| Crystal | Case | Method | Remark | Voltage of the top-side vacuum with respect to the bottom-side vacuum [V] |
|---|---|---|---|---|
| monolayer PtSe2 on a polar monolayer of α-In2Se3-type In2Te3 | 2×2 on √3×√3 cells, rotated by 30°, the polar layer strained to fit, the polar layer's dipole towards PtSe2, which lies on its fourfold side | rev-vdW-DF2 | not checked against measurements | 0.626 |
| 1L-ZrS2 on polar 1L-Ga2Se3 (α-In2Se3 type) | 1×1 ZrS2 overlayer on the sixfold side of a 1×1 polar layer strained to match it, polarization directed away from the overlayer | rev-vdW-DF2 | not checked against measurements | -1.234 |